Computed values

r2SCAN+D3(BJ)-ATM predicts that Ba4Pd4Li3AgZn4 (space group R3m) has a volume of 24.1 Å³/atom.
LDA predicts that V2WB6 (space group P6/mmm) (remark: doubtful: it includes the strain energy of another functional's geometry) has an E_f of -0.62 eV atom⁻¹.
HISS predicts that Sr4CaO5 (space group I4/m) has a computed minimum direct energy gap of 5.758 eV.
PET-OMat-S (machine-learned potential) gives a (1 1 0)-oriented surface of MnRu5Al4 (space group P4/mmm) (8.4 Å thick layer) a surface energy per unit area of 2.18 J/m^2.
PET-OMAD-S (machine-learned potential) gives Cs2IBr3 (space group Cm) a K0 of 9 GPa.
r2SCAN predicts that a neutral v(S) center (site 6 of 6) in Mg3Pb5S8 (space group Amm2) (supercell size: 32 atoms, reference: pure elements) has a formation energy of 2.83 eV.
r2SCAN+SOC gives Au3Cu7 (space group P-1) an average DOS within approximately ±0.4 eV of the Fermi level of 0.278 states/eV per atom.
r2SCAN+D3(BJ)-ATM predicts that a neutral v(H) center (1-fold site) in Cs2CaH4 (space group I4/mmm) (supercell size: 35 atoms, reference: pure elements) (remark: doubtful: it includes the strain energy of another functional's geometry) has a formation energy of 1.15 eV.